r2SCAN gives Pt6CuAl5 (Immm) a L* of 73, a CIELAB red-green coordinate a* of 4, a b* of -4 and a CIELAB chroma C* of 6.
r2SCAN gives Hf$_{3}$MnCo$_{2}$ (P4/mmm) a L* of 75, a CIELAB red-green coordinate a* of 0.00, a b* of -4 and a CIELAB chroma C* of 4.
r2SCAN gives Hf$_{5}$Sn$_{4}$ (P6$_{3}$/mcm) a L* of 76, a CIELAB red-green coordinate a* of 2, a b* of 4 and a CIELAB chroma C* of 4.
r2SCAN gives SmNi4Si (Cmmm) a L* of 82, a CIELAB red-green coordinate a* of 1, a b* of 6 and a CIELAB chroma C* of 6.
r2SCAN gives Pt$_{2}$InGa$_{3}$ (Pmc2$_{1}$) a L* of 81, a CIELAB red-green coordinate a* of 1, a b* of 3 and a CIELAB chroma C* of 3.
r2SCAN gives BaMgZn$_{2}$Si$_{2}$ (P$\bar{3}$m1) a L* of 76, a CIELAB red-green coordinate a* of 0.00, a b* of -3 and a CIELAB chroma C* of 3.
r2SCAN+rVV10 predicts that In$_{4}$As$_{3}$S (I$\bar{4}$2m) has a L* of 60, a CIELAB red-green coordinate a* of -4, a b* of -10 and a CIELAB chroma C* of 11.
r2SCAN gives Ru2DyGe2 (I4/mmm) a L* of 72, a CIELAB red-green coordinate a* of 1, a b* of 4 and a CIELAB chroma C* of 4.
r2SCAN gives SmZn12 (I4/mmm) a L* of 85, a CIELAB red-green coordinate a* of -2, a b* of -4 and a CIELAB chroma C* of 5.
r2SCAN predicts that Ti$_{4}$Rh$_{3}$ (R$\bar{3}$) has a L* of 79, a CIELAB red-green coordinate a* of 3, a b* of 11 and a CIELAB chroma C* of 11.
r2SCAN predicts that Cu5SiSb (P4/mmm) has a L* of 69, a CIELAB red-green coordinate a* of -1, a b* of -14 and a CIELAB chroma C* of 14.
r2SCAN predicts that NdIrGe$_{2}$ (Immm) has a L* of 71, a CIELAB red-green coordinate a* of 1, a b* of -1 and a CIELAB chroma C* of 2.
r2SCAN gives BaLaPt$_{2}$ (P4/mmm) a L* of 75, a CIELAB red-green coordinate a* of 2, a b* of -1 and a CIELAB chroma C* of 3.
r2SCAN predicts that Zr3Ni4Si2 (P-62m) has a L* of 81, a CIELAB red-green coordinate a* of -4, a b* of 12 and a CIELAB chroma C* of 13.
r2SCAN gives ScPdCu (I4mm) a L* of 66, a CIELAB red-green coordinate a* of -1, a b* of -6 and a CIELAB chroma C* of 6.
r2SCAN+rVV10 predicts that Cs$_{2}$Au$_{3}$Sb$_{4}$ (Fmmm) has a L* of 70, a CIELAB red-green coordinate a* of -2, a b* of -1 and a CIELAB chroma C* of 2.
r2SCAN predicts that MgZrPd$_{2}$Al$_{2}$ (P$\bar{3}$m1) has a L* of 74, a CIELAB red-green coordinate a* of 2, a b* of -4 and a CIELAB chroma C* of 4.
r2SCAN predicts that CaGa$_{8}$ (I4/mmm) has a L* of 93, a CIELAB red-green coordinate a* of 0.00, a b* of -1 and a CIELAB chroma C* of 1.
r2SCAN gives NbPtZn (P63/mmc) a L* of 84, a CIELAB red-green coordinate a* of 0.00, a b* of 1 and a CIELAB chroma C* of 1.
r2SCAN predicts that La$_{2}$Ag$_{3}$Zn$_{4}$Ga (P$\bar{4}$m2) has a L* of 82, a CIELAB red-green coordinate a* of -1, a b* of 6 and a CIELAB chroma C* of 6.
r2SCAN predicts that CaTi$_{2}$Al$_{20}$ (Fd$\bar{3}$m) has a L* of 88, a CIELAB red-green coordinate a* of 0.00, a b* of 1 and a CIELAB chroma C* of 1.
r2SCAN predicts that Ca$_{4}$AgZn (P4/mmm) has a L* of 89, a CIELAB red-green coordinate a* of -3, a b* of 19 and a CIELAB chroma C* of 19.
r2SCAN gives SrPd4Si12 (Im-3) a L* of 79, a CIELAB red-green coordinate a* of 0.00, a b* of 1 and a CIELAB chroma C* of 1.
r2SCAN gives SrMgZn3 (P42/mmc) a L* of 88, a CIELAB red-green coordinate a* of -1, a b* of 3 and a CIELAB chroma C* of 3.
r2SCAN predicts that La$_{4}$NiGa$_{12}$ (Im$\bar{3}$m) has a L* of 87, a CIELAB red-green coordinate a* of -2, a b* of 1 and a CIELAB chroma C* of 2.
r2SCAN+rVV10 gives Pb$_{2}$Bi$_{2}$Te$_{5}$ (P$\bar{3}$m1) a L* of 82, a CIELAB red-green coordinate a* of 1, a b* of -6 and a CIELAB chroma C* of 6.
r2SCAN predicts that Hf$_{2}$Al$_{3}$Ge$_{2}$ (C2/m) has a L* of 79, a CIELAB red-green coordinate a* of 1, a b* of 0.00 and a CIELAB chroma C* of 1.
r2SCAN gives Nb$_{3}$Ir$_{2}$Pt (P4/mmm) a L* of 81, a CIELAB red-green coordinate a* of -1, a b* of 0.00 and a CIELAB chroma C* of 1.
r2SCAN gives Rh$_{2}$Al$_{8}$Si (C2/m) a L* of 81, a CIELAB red-green coordinate a* of 1, a b* of -3 and a CIELAB chroma C* of 3.
r2SCAN predicts that La$_{2}$Ir$_{3}$Al (R$\bar{3}$m) has a L* of 78, a CIELAB red-green coordinate a* of 1, a b* of 2 and a CIELAB chroma C* of 2.
r2SCAN predicts that Mg$_{7}$Pd$_{2}$Zn (P3m1) has a L* of 91, a CIELAB red-green coordinate a* of -4, a b* of 5 and a CIELAB chroma C* of 6.
r2SCAN+rVV10 gives Y$_{6}$PTe$_{3}$Se$_{2}$ (C2/m) a L* of 60, a CIELAB red-green coordinate a* of 9, a b* of 14 and a CIELAB chroma C* of 17.